{"compound": "InGa3", "space_group": "P4mm", "system": "Mg substituting for In, 1 in 8", "method": "vdW-DF-cx", "remark": "doubtful: it includes the strain energy of another functional's geometry", "ΔE_sub [eV]": -0.4}